With mBEEF, we obtain for TiVC (I41md) (remark: doubtful: it includes the strain energy of another functional's geometry) a ΔE_f of -0.5 eV per atom.